Calculated properties

According to RPBE//r2SCAN+rVV10, the reaction H2O(g) → OH* + H* (dissociative adsorption; OH goes to the In atom and H to the N atom) at two top atoms that face each other across a trough (bare In and bare N) on InN(10-10) clean surface (1.61 nm² surface cell) (remark: not checked against measurements) has a pre-reaction adsorption energy, negative when bound of -0.39 eV and an overall reaction energy, from the separated reactants to the product of -1.53 eV.
At the PBEsol on rescaled r2SCAN geometries level, an additional He atom in a-Ta4N5 (in one cell, at the highest saddle of the easiest endless path, with nearby atoms N 1.88, N 1.88, N 1.90, Ta 1.98, Ta 2.44, Ta 2.48 Å away, without zero-point energy) (remark: not checked against measurements; for H in metallic glasses such barriers are mostly above the measured ones; a learned potential made the glass) shows an apparent activation energy of He permeation per atom, gas-phase reference of 3.38 eV and an activation energy for diffusion of 2.79 eV.
According to r2SCAN+rVV10//rev-vdW-DF2, C2H5(ads) on C6H6-precovered Mo(110) with a C6H6 areal density of 1.7 × 10^14 cm⁻² (surface cell area 1.75 nm²) (remark: the same calculation in rev-vdW-DF2 missed its lab check on clean surfaces) has an energy of formation from CH4(g) and H2(g) of 0.57 eV.
According to HSE06, an aluminum substitutional on carbon in 4H-SiC (C(k) site, total magnetization 2 μ_B (q = +3) and 1 μ_B (q = +2)) (remark: the spin is unsure; the same atoms are lower as another defect; such energies were too low in their lab check) has a classical (Franck-Condon) emission energy for radiative electron capture at charge +3 of 2.03 eV, a vertical excitation energy from the defect level to the CBM, initial charge state +2 of 2.92 eV, an E_em^vert (h⁺ capture, initial q = +2) of 0.22 eV and an E_abs for hole photoemission to the valence band from q = +3 (vertical) of 1.12 eV.
At the r²SCAN level, a Ga atom (bonded to 4 O; 3.98 Å from the defect) at interstitial H (charge +1; as a hydroxyl; nearest metals Zn at 2.3 Å, Ga at 2.4 Å, Zn at 2.8 Å, Ga at 3.0 Å and Ga at 3.1 Å) in amorphous oxide of Ga and Zn in the atomic ratio 2:1 (remark: such values missed their lab check; a learned potential made the glass) shows a ⁷¹Ga quadrupole coupling C_Q (eQV_zz/h) of 14.7 MHz and a quadrupole asymmetry parameter η of 0.41.
According to r²SCAN, Ti on Si's site near the interface of SiO2 on the polar faces of 4H-SiC (1.3 Å into the amorphous SiO2 from interface 2, the C face, (000-1), of 4H-SiC against SiO2, at a site bonded to 1 C + 3 O) (remark: one site in one model; shallow levels aren't counted) has a charge state stable throughout the bandgap of 4H-SiC of 0.00 e.
At the r2SCAN+rVV10 level, Mo on Zn's site in MgZnSe2 (P-4m2) (an ordered alloy) (remark: the spin is unsure) shows a μ_Mo in the PAW sphere at defect charge state q = 0 of 3.12 Bohr magnetons and a μ_Mo in the PAW sphere at defect charge state q = -1 of 3.61 Bohr magnetons.
According to RPBE//r2SCAN+rVV10, the ligand transfer O* + SiF4 → O-SiF3* + F*, which hands F to a top Y atom (originally bonded to 5 O) on Y2O3 (bixbyite), (111) surface, no adsorbates (1.94 nm² surface cell) (remark: not checked against measurements; the barrier may be largely the molecule's release from another site; the ligand ends on another atom) has an activation barrier relative to the adsorbed state of 0.22 eV, a transition-state energy relative to the separated reactants of -1.13 eV and a barrier height for the reverse reaction of 0.88 eV.